First-principles data

r2SCAN gives an ordered alloy with scandium at a site fraction x = 1/8 on the aluminum sublattice of AlN (P63mc, No. 186) (wurtzite structure, neutral Al7ScN8 cell of symmetry P3m1) a mean lattice parameter ⟨a⟩ (host-cell basis) of 3.161 Å, an average lattice parameter c referred to the host unit cell of 5.008 Å and a volume change per Sc atom relative to the pure host of 7.2 Å^3.